NbPt₂Co (P4/mmm, No. 123) by r2SCAN meta-GGA → formation energy -0.4 eV/atom
Mn₃Fe₃Co₂Pd₂ (P4mm, No. 99) by DFT (PBEsol) → formation energy 0.1 eV/atom